We ran optB88-vdW//r2SCAN+rVV10 on trimethylgallium adsorbed on a full inhibitor layer of aniline (bound by aniline + OH* → C6H6N* + H2O; 4.5 per nm²), less one molecule per cell, on a-Al2O3 with an OH site density of 7.2 sites/nm² (cell footprint 1.11 nm²) (remark: not checked against measurements; one patch of a glass that a learned potential made; the slab has a lower form) and found that its molecular adsorption energy, E(surface + molecule) − E(surface) − E(molecule) is -1.02 eV.

We ran r2SCAN on HSE06 geometries on N incorporated on the O sublattice neighboring a vacancy on the O sublattice (N_O–V_O) in monoclinic hafnium(IV) oxide (charge 0, spin 1/2, on the O site with 4 Hf at a mean 2.20 Å and the O site with 3 Hf at a mean 2.08 Å, about C1 symmetry, nucleus: N with 4 Hf at 2.08 to 2.20 Å, part of the defect, 4.38 Å from the atom with the most spin) (remark: in a test radical the isotropic part was over 25% off the all-electron value) and found that its a_iso(¹⁴N) is 5.45 MHz and its ¹⁴N anisotropic hyperfine constant b (A∥ = a + 2b) is 1.95 MHz.